{"compound": "CHCHCHCHC* + O* → CCHCHCHC* + OH* step on the (10-11) surface of Ru", "method": "optB88-vdW//rev-vdW-DF2", "remark": "the same calculation in rev-vdW-DF2 missed its lab check", "energy barrier measured from the isolated adsorbed reactants [eV]": 1.30}
{"compound": "CHCHC(C)O* + O* → CCHC(C)O* + OH* step on the (321) surface of Mo", "method": "RPBE//rev-vdW-DF2", "energy barrier measured from the isolated adsorbed reactants [eV]": 1.28}